BaSrSbVO6 (F-43m) was studied in PBE+U (remark: doubtful: it includes the strain energy of another functional's geometry), where its ΔE_mix vs. Fm-3m Ba2SbVO6 and Fm-3m Sr2SbVO6 equals 5.817 meV/atom.